{"formula": "Rb3Ta2AsS11", "sg": "Cc", "xc": "at 0 K, r2SCAN+rVV10", "maximum clamped Pockels coefficient r^S [pm/V]": 2.44, "maximum n³r (clamped) [pm/V]": 34.2, "best-direction ratio of clamped n³r to the dielectric constant along the field [pm/V]": 3.37}
{"formula": "NaLiZnSe2", "sg": "Amm2", "xc": "at 0 K, r2SCAN", "maximum clamped Pockels coefficient r^S [pm/V]": 2.20, "constant-strain EO figure of merit n³r in the most favorable direction [pm/V]": 23.6, "largest clamped electro-optic figure of merit n³r/ε with ε along the field [pm/V]": 2.93}
{"formula": "BaLaF5", "sg": "Cm", "xc": "at 0 K, r2SCAN", "maximum clamped Pockels coefficient r^S [pm/V]": 0.96, "constant-strain EO figure of merit n³r in the most favorable direction [pm/V]": 3.9, "largest clamped electro-optic figure of merit n³r/ε with ε along the field [pm/V]": 0.30}
{"formula": "chalcopyrite MgSiP2", "xc": "at 0 K, r2SCAN", "maximum clamped Pockels coefficient r^S [pm/V]": 2.73, "best-direction ratio of clamped n³r to the dielectric constant along the field [pm/V]": 5.81, "maximum n³r (clamped) [pm/V]": 58.6}
{"formula": "KSCN", "sg": "Cm", "xc": "at 0 K, r2SCAN", "maximum clamped Pockels coefficient r^S [pm/V]": 1.44, "maximum n³r (clamped) [pm/V]": 7.1, "best-direction ratio of clamped n³r to the dielectric constant along the field [pm/V]": 1.35}
{"formula": "InAlSe2S", "sg": "R3m", "xc": "at 0 K, r2SCAN", "maximum clamped Pockels coefficient r^S [pm/V]": 8.14, "maximum n³r (clamped) [pm/V]": 104.9, "largest clamped electro-optic figure of merit n³r/ε with ε along the field [pm/V]": 15.35}
{"formula": "CaHfO3", "sg": "R3c", "xc": "at 0 K, r2SCAN", "maximum clamped Pockels coefficient r^S [pm/V]": 6.92, "constant-strain EO figure of merit n³r in the most favorable direction [pm/V]": 53.4, "largest clamped electro-optic figure of merit n³r/ε with ε along the field [pm/V]": 2.42}
{"formula": "RbHIBr", "sg": "R3m", "xc": "at 0 K, r2SCAN+rVV10", "maximum clamped Pockels coefficient r^S [pm/V]": 11.97, "maximum n³r (clamped) [pm/V]": 60.9, "best-direction ratio of clamped n³r to the dielectric constant along the field [pm/V]": 5.69}